Simulation summary

wurtzite AlN with Sc on 41.7% of the cation sites (stress-free, one quasi-random Al28Sc20N48 cell) was studied in r2SCAN+rVV10, where its low-frequency dielectric constant for E ⊥ c, clamped cell equals 9.77 and its static dielectric constant along c at fixed strain equals 14.07.
Within r2SCAN+rVV10, indium-doped wurtzite AlN, 25% of cation sites, column-ordered along the c direction (supercell of Al36In12N48, σ_ij = 0 for all components) is found to have a low-frequency dielectric constant for E ⊥ c, clamped cell of 8.75 and a static dielectric constant along c at fixed strain of 10.15.
Within r2SCAN, cation-deficient wurtzite Al0.75Sc0.25N with 2.08% of cation sites vacant to compensate Zr on 6.25% of cation sites ((0001)-oriented film at +2% biaxial strain, single Al32Sc12Zr3N48 special quasirandom structure) (remark: not checked against measurements) is found to have a low-frequency dielectric constant for E ⊥ c, clamped cell of 10.01 and a static dielectric constant along c at fixed strain of 16.67.
Within r2SCAN+rVV10, Gd-doped wurtzite GaN with Gd on 16.7% of cation sites ((0001)-oriented film at 0% biaxial strain, single Ga40Gd8N48 special quasirandom structure) (remark: not checked against measurements) is found to have a low-frequency dielectric constant for E ⊥ c, clamped cell of 10.85 and a static dielectric constant along c at fixed strain of 12.64.
Within LDA, Ca-doped wurtzite ZnO with Ca on 8.33% of cation sites ((0001)-oriented film at +2% biaxial strain, single Zn44Ca4O48 special quasirandom structure) (remark: not checked against measurements) is found to have a low-frequency dielectric constant for E ⊥ c, clamped cell of 9.38 and a static dielectric constant along c at fixed strain of 10.82.
B-doped wurtzite Al0.67Sc0.33N with B on 8.33% of cation sites ((0001)-oriented film at 0% biaxial strain, single Al28Sc16B4N48 special quasirandom structure) was studied in PBEsol (remark: not checked against measurements), where its low-frequency dielectric constant for E ⊥ c, clamped cell equals 10.72 and its static dielectric constant along c at fixed strain equals 18.37.
Within HSE06, Gd-doped wurtzite Al0.75Sc0.25N with Gd on 2.08% of cation sites (fully relaxed, single Al35Sc12GdN48 SQS) is found to have a low-frequency dielectric constant for E ⊥ c, clamped cell of 9.09 and a static dielectric constant along c at fixed strain of 12.09.
wurtzite AlN with La on 16.7% of the cation sites, with the dopants filling adjacent basal planes in turn (stress-free, Al40La8N48 cell) was studied in HSE06, where its low-frequency dielectric constant for E ⊥ c, clamped cell equals 11.71 and its static dielectric constant along c at fixed strain equals 12.32.
wurtzite AlN with Mg on 25% of the cation sites and Ta on 12.5% of the cation sites ((0001) film at +1% biaxial strain, one quasi-random Al30Mg12Ta6N48 cell) was studied in PBEsol (remark: not checked against measurements), where its low-frequency dielectric constant for E ⊥ c, clamped cell equals 9.62 and its static dielectric constant along c at fixed strain equals 12.70.
Within LDA, wurtzite AlN with Mg on 8.33% of the cation sites and Ti on 8.33% of the cation sites (stress-free, one quasi-random Al40Mg4Ti4N48 cell) is found to have a low-frequency dielectric constant for E ⊥ c, clamped cell of 8.93 and a static dielectric constant along c at fixed strain of 11.51.
Sc-doped wurtzite GaN with Sc on 45.8% of cation sites (fully relaxed, single Ga26Sc22N48 SQS) was studied in r2SCAN (remark: not checked against measurements), where its low-frequency dielectric constant for E ⊥ c, clamped cell equals 11.03 and its static dielectric constant along c at fixed strain equals 14.30.
Within HSE06, wurtzite AlN co-doped with Li (12.5% of cation sites) and Ta (12.5% of cation sites) (fully relaxed, single Al36Li6Ta6N48 SQS) is found to have a low-frequency dielectric constant for E ⊥ c, clamped cell of 10.76 and a static dielectric constant along c at fixed strain of 18.43.
wurtzite Al0.75Sc0.25N co-doped with 4.17% C and 4.17% O on the anion sublattice (fully relaxed, single Al36Sc12C2N44O2 SQS) was studied in r2SCAN+rVV10, where its low-frequency dielectric constant for E ⊥ c, clamped cell equals 9.12 and its static dielectric constant along c at fixed strain equals 14.07.
wurtzite Al0.75Sc0.25N with Hf on 6.25% of the cation sites and compensating vacancies on 2.08% of the cation sites ((0001) film at 0% biaxial strain, one quasi-random Al32Sc12Hf3N48 cell) was studied in LDA (remark: not checked against measurements), where its low-frequency dielectric constant for E ⊥ c, clamped cell equals 9.84 and its static dielectric constant along c at fixed strain equals 15.78.
Within r2SCAN+rVV10, Y-doped wurtzite Ga0.75Sc0.25N with Y on 12.5% of cation sites (fully relaxed, single Ga30Sc12Y6N48 SQS) (remark: not checked against measurements) is found to have a low-frequency dielectric constant for E ⊥ c, clamped cell of 11.16 and a static dielectric constant along c at fixed strain of 15.09.
wurtzite AlN with Ca on 16.7% of the cation sites and Si on 16.7% of the cation sites (stress-free, one quasi-random Al32Ca8Si8N48 cell) was studied in PBEsol, where its low-frequency dielectric constant for E ⊥ c, clamped cell equals 9.70 and its static dielectric constant along c at fixed strain equals 11.51.
Within LDA, Sc-doped wurtzite AlN with Sc on 8.33% of cation sites ((0001)-oriented film at +1% biaxial strain, single Al44Sc4N48 special quasirandom structure) (remark: not checked against measurements) is found to have a low-frequency dielectric constant for E ⊥ c, clamped cell of 8.66 and a static dielectric constant along c at fixed strain of 10.77.
charge-compensated wurtzite GaN with 4.17% of the cation sites and 4.17% of the N sites vacant (supercell of Ga46N46, σ_ij = 0 for all components) was studied in r2SCAN, where its low-frequency dielectric constant for E ⊥ c, clamped cell equals 9.68 and its static dielectric constant along c at fixed strain equals 11.85.
wurtzite AlN co-doped with Ca (16.7% of cation sites) and Ti (16.7% of cation sites) ((0001)-oriented film at -2% biaxial strain, single Al32Ca8Ti8N48 special quasirandom structure) was studied in PBEsol (remark: not checked against measurements), where its low-frequency dielectric constant for E ⊥ c, clamped cell equals 10.62 and its static dielectric constant along c at fixed strain equals 12.97.
In-doped wurtzite AlN with In on 16.7% of cation sites ((0001)-oriented film at -3% biaxial strain, single Al40In8N48 special quasirandom structure) was studied in PBEsol (remark: not checked against measurements), where its low-frequency dielectric constant for E ⊥ c, clamped cell equals 8.49 and its static dielectric constant along c at fixed strain equals 9.87.
Y-doped wurtzite AlN with Y on 16.7% of cation sites (fully relaxed, single Al40Y8N48 SQS) was studied in r2SCAN+rVV10, where its low-frequency dielectric constant for E ⊥ c, clamped cell equals 9.15 and its static dielectric constant along c at fixed strain equals 11.35.
Within LDA, In-doped wurtzite GaN with In on 16.7% of cation sites ((0001)-oriented film at +2% biaxial strain, single Ga40In8N48 special quasirandom structure) (remark: not checked against measurements) is found to have a low-frequency dielectric constant for E ⊥ c, clamped cell of 11.01 and a static dielectric constant along c at fixed strain of 11.76.
Within PBEsol, La-doped wurtzite Al0.67Sc0.33N with La on 16.7% of cation sites ((0001)-oriented film at +2% biaxial strain, single Al24Sc16La8N48 special quasirandom structure) (remark: not checked against measurements) is found to have a low-frequency dielectric constant for E ⊥ c, clamped cell of 14.18 and a static dielectric constant along c at fixed strain of 19.12.
Within PBEsol, wurtzite Al0.75Sc0.25N co-doped with Ca (8.33% of cation sites) and Hf (8.33% of cation sites) (fully relaxed, single Al28Sc12Hf4Ca4N48 SQS) is found to have a low-frequency dielectric constant for E ⊥ c, clamped cell of 10.44 and a static dielectric constant along c at fixed strain of 15.48.
Y-doped wurtzite GaN with Y on 33.3% of cation sites (fully relaxed, single Ga32Y16N48 SQS) was studied in LDA (remark: not checked against measurements), where its low-frequency dielectric constant for E ⊥ c, clamped cell equals 11.85 and its static dielectric constant along c at fixed strain equals 15.36.
Within LDA, wurtzite GaN co-doped with Be (12.5% of cation sites) and Si (12.5% of cation sites) (fully relaxed, single Ga36Be6Si6N48 SQS) (remark: not checked against measurements) is found to have a low-frequency dielectric constant for E ⊥ c, clamped cell of 9.93 and a static dielectric constant along c at fixed strain of 11.18.
Within r2SCAN, wurtzite GaN with Zn on 8.33% of the cation sites and Ti on 8.33% of the cation sites ((0001) film at -2% biaxial strain, one quasi-random Ga40Zn4Ti4N48 cell) (remark: not checked against measurements) is found to have a low-frequency dielectric constant for E ⊥ c, clamped cell of 10.00 and a static dielectric constant along c at fixed strain of 11.92.
Within PBEsol, wurtzite Al0.75Sc0.25N co-doped with Zn (2.08% of cation sites) and Si (2.08% of cation sites) (fully relaxed, single Al34Sc12SiZnN48 SQS) is found to have a low-frequency dielectric constant for E ⊥ c, clamped cell of 9.69 and a static dielectric constant along c at fixed strain of 12.78.
Within r2SCAN, La-doped wurtzite GaN with La on 8.33% of cation sites ((0001)-oriented film at -3% biaxial strain, single Ga44La4N48 special quasirandom structure) (remark: not checked against measurements) is found to have a low-frequency dielectric constant for E ⊥ c, clamped cell of 10.54 and a static dielectric constant along c at fixed strain of 12.22.
wurtzite AlN co-doped with Ca (4.17% of cation sites) and V (2.08% of cation sites) (fully relaxed, single Al45Ca2VN48 SQS) was studied in LDA, where its low-frequency dielectric constant for E ⊥ c, clamped cell equals 8.73 and its static dielectric constant along c at fixed strain equals 10.49.
Within HSE06, wurtzite AlN:Mg,Zr (12.5 cation% Mg, 12.5 cation% Zr, dopants filling adjacent basal cation planes sequentially) (supercell of Al36Mg6Zr6N48, σ_ij = 0 for all components) is found to have a low-frequency dielectric constant for E ⊥ c, clamped cell of 9.05 and a static dielectric constant along c at fixed strain of 9.98.
wurtzite AlN co-doped with Ca (12.5% of cation sites) and Zr (12.5% of cation sites) (fully relaxed, single Al36Ca6Zr6N48 SQS) was studied in LDA, where its low-frequency dielectric constant for E ⊥ c, clamped cell equals 10.06 and its static dielectric constant along c at fixed strain equals 13.00.